DFT results

1. bare Mo(110), C atom (bonded to H, O and C, and to 2 Mo of the surface) of intact adsorbed MeCHO, coverage 0.89 per nm²: r2SCAN ΔSCF on r2SCAN+rVV10 geometries (remark: not checked against measurements) core-level C 1s binding-energy shift (relative to C bonded to H, O and C in gaseous MeCHO, after adding the adsorbate-free surface's work function) -3.97 eV, initial-state part of the C 1s shift (relative to C bonded to H, O and C in gaseous MeCHO, after adding the adsorbate-free surface's work function) 0.40 eV, final-state (screening) part of the C 1s shift (relative to C bonded to H, O and C in gaseous MeCHO, after adding the adsorbate-free surface's work function) -4.37 eV
2. Ru(0001) slab with an ordered (2×2) overlayer of O adatoms in threefold hcp positions (¼ monolayer), C atom (bonded to H and 2 N; C-N 1.32 to 1.33 Å) of intact adsorbed 1,2,4-triazole, coverage 0.99 × 10¹⁴ cm⁻²: PBEsol ΔSCF on r2SCAN+rVV10 geometries (remark: not checked against measurements) core-level C 1s binding-energy shift (relative to C bonded to H and 2 N in gaseous triazole, 1.32 and 1.34 Å from its heavy neighbours, after adding the adsorbate-free surface's work function) -1.40 eV
3. monoclinic HfO2(-111) hydroxylated to 2.3 bridged and 2.3 terminal OH groups/nm², C atom (bonded to 2 H, O and C) of intact adsorbed EtOH, coverage 0.76 × 10¹⁴ cm⁻²: PBEsol ΔSCF on r2SCAN+rVV10 geometries (remark: not checked against measurements) core-level C 1s binding-energy shift (relative to C bonded to 2 H, O and C in gaseous EtOH) -0.90 eV
4. (101)-oriented α-cristobalite SiO2 with surface concentrations of 2.4 × 10¹⁴ OSi(CH3)3/cm² and 2.4 × 10¹⁴ OH/cm², C atom (in a molecule with no bond to the surface; bonded to 3 H and C) of intact adsorbed acetic acid, coverage 0.61 × 10¹⁴ cm⁻²: PBEsol ΔSCF on r2SCAN+rVV10 geometries (remark: not checked against measurements; one of several forms of this termination; at best metastable, as a reacted form is lower) ΔEB(C 1s) relative to C coordinated by 3 H and one C in AcOH gas -1.04 eV
5. pristine NiSi(010) in the Pnma setting with b as the smallest lattice parameter, C atom (in C2F3O; bonded to O and C, and to Si and Ni of the surface) of reacted CF3COOH (split into OH (on Si) and C2F3O (on Ni and Si)), coverage 0.89 × 10¹⁴ cm⁻²: RPBE ΔSCF on r2SCAN+rVV10 geometries (remark: not checked against measurements; the thin slab distorts; the surface is metastable, as it has a lower form; other products may be lower) C 1s core-level shift relative to C bonded to 2 O and one C in gas-phase CF3COOH after adding the work function of the adsorbate-free surface -7.03 eV
6. bare Ge(100), with buckled dimers (p(2×2)), C atom (bonded to 3 H and Si; one of 3 alike) of intact adsorbed SiMe3(NMe2), coverage 0.78 per nm²: HSE06 ΔSCF on r2SCAN+rVV10 geometries (remark: not checked against measurements) C 1s core-level shift relative to C bonded to 3 H and one Si in gas-phase SiMe3(NMe2) -0.17 eV
7. Ir(111) (clean surface), C atom (in C14H17Ru; bonded to 3 H and C) of the adsorbed product of the step Ru(EtCp)2 → C14H17Ru* + H* (Ru(EtCp)2 dissociates at a C-H bond of an ethyl's CH3), coverage 0.98 × 10¹⁴ cm⁻²: PBEsol ΔSCF on r2SCAN+rVV10 geometries (remark: not checked against measurements; the product may have lower forms) core-level C 1s binding-energy shift (relative to C bonded to 3 H and C in gaseous Ru(EtCp)2, after adding the adsorbate-free surface's work function) -0.21 eV
8. Rh(111) (clean surface), C atom (in C2H6Al; bonded to 3 H and Al, and to Rh of the surface) of reacted AlHMe2 (split into C2H6Al (on Rh) and H (on Rh)), coverage 1.01 × 10¹⁴ cm⁻²: RPBE ΔSCF on r2SCAN+rVV10 geometries (remark: not checked against measurements; other products may be lower) core-level C 1s binding-energy shift (relative to C bonded to 3 H and Al in gaseous AlHMe2, after adding the adsorbate-free surface's work function) -1.17 eV
9. monoclinic ZrO2, C_{O}–Ge_{Zr} center, charge +2, on the O site with 3 Zr at 2.05 to 2.16 Å, atom: C with 2 O at 1.28 to 1.29 Å and 1 Ge at 1.94 Å, part of the defect: HSE06 ΔSCF on r2SCAN geometries (remark: such values missed their lab check) C 1s XPS chemical shift vs. interstitial C (q = +4) -3.46 eV
10. clean TiN(100) slab, C atom (bonded to N and 2 C; 3.3 Å above the adsorbate-free surface's top heavy atom) of intact adsorbed benzotriazole, coverage 0.86 × 10¹⁴ cm⁻²: RPBE ΔSCF on r2SCAN+rVV10 geometries (remark: not checked against measurements) core-level C 1s binding-energy shift (relative to C bonded to N and 2 C in gaseous benzotriazole, 1.38, 1.40 and 1.41 Å from its heavy neighbours, after adding the adsorbate-free surface's work function) -2.47 eV
11. Co(0001) (clean surface), C atom (in C5MoO5; bonded to O and Mo, and to Co of the surface) of reacted Mo(CO)6 (split into C5MoO5 (on Co) and CO (on Co)), coverage 1.19 × 10¹⁴ cm⁻²: r2SCAN ΔSCF on r2SCAN+rVV10 geometries (remark: not checked against measurements; other products may be lower) C 1s core-level shift (work function of the adsorbate-free surface added) with respect to C bound to O and Mo in gaseous molybdenum hexacarbonyl -2.77 eV, initial-state part of the C 1s shift (relative to C bonded to O and Mo in gaseous hexacarbonylmolybdenum, after adding the adsorbate-free surface's work function) 0.12 eV, final-state (screening) part of the C 1s shift (relative to C bonded to O and Mo in gaseous hexacarbonylmolybdenum, after adding the adsorbate-free surface's work function) -2.89 eV
12. clean GaN(10-10) slab, C atom (in C2H5S; bonded to 3 H and C) of reacted EtSH (split into C2H5S (on Ga) and H (on N)), coverage 1.01 × 10¹⁴ cm⁻²: r2SCAN ΔSCF on r2SCAN+rVV10 geometries (remark: not checked against measurements; other products may be lower) C 1s core-level shift vs. C bonded to 3 H and C in gaseous EtSH -1.35 eV, initial-state part of the C 1s shift (relative to C bonded to 3 H and C in gaseous EtSH) 0.35 eV, final-state (screening) part of the C 1s shift (relative to C bonded to 3 H and C in gaseous EtSH) -1.70 eV
13. bare CoSi2(111), ending in a Si-Co-Si trilayer, C atom (in C2H5Al; bonded to 2 H, C and Al) of reacted AlEt3 (split into C2H5Al (on Co and Si) and 2 × C2H5 (on Si)), coverage 0.91 per nm²: RPBE ΔSCF on r2SCAN+rVV10 geometries (remark: not checked against measurements; other products may be lower) core-level C 1s binding-energy shift (relative to C bonded to 2 H, C and Al in gaseous AlEt3, after adding the adsorbate-free surface's work function) -1.00 eV
14. clean (0001) face of Al2O3 in the alpha phase, C atom (in CH3; bonded to 3 H, and to Al of the surface) of reacted AlHMe2 (split into CH3Al (on O), H (on Al) and CH3 (on Al)), coverage 0.73 × 10¹⁴ cm⁻²: r2SCAN ΔSCF on r2SCAN+rVV10 geometries (remark: not checked against measurements; other products may be lower) core-level C 1s binding-energy shift (relative to C bonded to 3 H and Al in gaseous AlHMe2) -2.01 eV, initial-state part of the C 1s shift (relative to C bonded to 3 H and Al in gaseous AlHMe2) -1.11 eV, final-state (screening) part of the C 1s shift (relative to C bonded to 3 H and Al in gaseous AlHMe2) -0.90 eV
15. β-Si3N4 (0001) with surface densities of 6.0 nm⁻² for NH2 and 6.0 nm⁻² for NH, C atom (in C6H23HfN6Ti; bonded to 3 H and N; one of 6 alike) of the adsorbed product of the step Hf-N-H* + Ti(NMe2)4 → Hf-N-Ti(NMe2)3* + HNMe2 (earlier: HfCl4 binds at N-H and loses Cl as HCl, then NH3 replaces the grafted group's Cl with NH2, releasing HCl (three times)), coverage 0.67 × 10¹⁴ cm⁻²: HSE06 ΔSCF on r2SCAN+rVV10 geometries (remark: not checked against measurements; the product may have lower forms) C 1s binding energy minus that of C bonded to 3 H and N in gas-phase Ti(NMe2)4 -1.91 eV
16. F-covered Si(100)-p(2×1) with all dimers doubly occupied (one F per dimer Si), C atom (in C2H5; bonded to 2 H and C, and to Si of the surface) of reacted GaEt3 (split into C4H10FGa (with F from the slab, with no bond to the surface) and C2H5 (on Si)), coverage 0.85 × 10¹⁴ cm⁻²: HSE06 ΔSCF on r2SCAN+rVV10 geometries (remark: not checked against measurements; other products may be lower) core-level C 1s binding-energy shift (relative to C bonded to 2 H, C and Ga in gaseous GaEt3) 0.62 eV
17. Ta(110) (clean surface), C atom (in C2H5O; bonded to 3 H and C) of reacted EtOH (split into C2H5O (on Ta) and H (on Ta)), coverage 0.81 × 10¹⁴ cm⁻²: r2SCAN ΔSCF on r2SCAN+rVV10 geometries (remark: not checked against measurements; other products may be lower) core-level C 1s binding-energy shift (relative to C bonded to 3 H and C in gaseous EtOH, after adding the adsorbate-free surface's work function) -0.90 eV, initial-state part of the C 1s shift (relative to C bonded to 3 H and C in gaseous EtOH, after adding the adsorbate-free surface's work function) 1.35 eV, final-state (screening) part of the C 1s shift (relative to C bonded to 3 H and C in gaseous EtOH, after adding the adsorbate-free surface's work function) -2.25 eV
18. ZnO(0001) (wurtzite, hydroxylated, 5.6 bridging OH/nm²), C atom (in C2H6Ga; bonded to 3 H and Ga; one of 2 alike) of the adsorbed product of the step O-H* + GaMe3 → O-GaMe2* + CH4, coverage 0.92 × 10¹⁴ cm⁻²: r2SCAN ΔSCF on r2SCAN+rVV10 geometries (remark: not checked against measurements; the slab has an unscreened polarization field; the product may have lower forms) C 1s core-level shift relative to C bonded to 3 H and Ga in gas-phase GaMe3 -2.59 eV, initial-state part of the C 1s shift (relative to C bonded to 3 H and Ga in gaseous GaMe3) -1.55 eV, final-state (screening) part of the C 1s shift (relative to C bonded to 3 H and Ga in gaseous GaMe3) -1.04 eV
19. clean RuAl(110) slab, C atom (in C4F3; bonded to F and 2 C, and to Ru of the surface) of reacted hexafluorobutadiene (split into 3 × F (on Al and Ru) and C4F3 (on Al and Ru)), coverage 1.00 × 10¹⁴ cm⁻²: RPBE ΔSCF on r2SCAN+rVV10 geometries (remark: not checked against measurements; other products may be lower) core-level C 1s binding-energy shift (relative to C bonded to 2 C and F in gaseous C4F6, after adding the adsorbate-free surface's work function) -2.99 eV
20. 4H-SiC, S_{C} center, 4H polytype, charge +2, on the C site with 4 Si at 1.88 to 1.90 Å, atom: C with 4 Si at 1.83 to 1.91 Å, 3.1 Å from the defect: PBEsol ΔSCF on r2SCAN geometries (remark: such values missed their lab check) C 1s core-level shift relative to the same site in the perfect crystal 0.91 eV, C 1s XPS chemical shift vs. the mean of all carbon sites in the defect-free crystal 0.88 eV
21. bare, unpassivated amorphous InGaZnO4, C atom (bonded to 3 H and N; one of 4 alike) of intact adsorbed SiMe2(NMe2)2, coverage 0.86 × 10¹⁴ cm⁻²: PBEsol ΔSCF on r2SCAN+rVV10 geometries (remark: not checked against measurements; one small patch, and a learned potential made the glass) ΔBE(C 1s) relative to C bonded to 3 H and 1 N in Me2Si(NMe2)2(g) 0.82 eV
22. bare AlN(10-10), C atom (in C2H3O2; bonded to 2 O and C) of reacted acetic acid (split into C2H3O2 (on Al) and H (on N)), coverage 1.08 per nm²: PBEsol ΔSCF on r2SCAN+rVV10 geometries (remark: not checked against measurements; other products may be lower; less sure, as electrons probably drifted into a level that the hole pulls down) ΔEB(C 1s) relative to C coordinated by 2 O and one C in AcOH gas -1.38 eV
23. Cu(111) (clean surface), C atom (in C5CrO5; bonded to O and Cr, and to Cu of the surface; one of 4 alike) of reacted Cr(CO)6 (split into C5CrO5 (on Cu) and CO (on Cu)), coverage 1.14 × 10¹⁴ cm⁻²: RPBE ΔSCF on r2SCAN+rVV10 geometries (remark: not checked against measurements; other products may be lower) C 1s core-electron binding energy shift (ΔCEBE) from the C with bonded neighbours O and Cr in Cr(CO)6 vapour, once the pre-adsorption work function is added to the surface value -2.75 eV
24. SiO2 on the {0001} faces of 4H-SiC (structural model 4), C atom (bonded to 3 Si at 1.80 Å; 0.0 Å from the defect's centre; 0.8 Å into the 4H-SiC from the interface at the C face (000-1) of 4H-SiC) at a C dangling bond (backed by three Si) (charge -1; 0.8 Å into the 4H-SiC from the interface at the C face (000-1) of 4H-SiC) in a stack: PBEsol ΔSCF on HSE06 geometries (remark: atoms' shifts narrowly missed their lab check; one small model of the interface) ΔBE(C 1s) vs. the interior average of defect-free 4H-SiC -1.72 eV, initial-state component of the C 1s binding-energy shift, referenced to the average peak position inside pristine 4H-SiC -1.63 eV, final-state contribution to the C 1s core-level shift relative to the mean line inside defect-free 4H-SiC -0.09 eV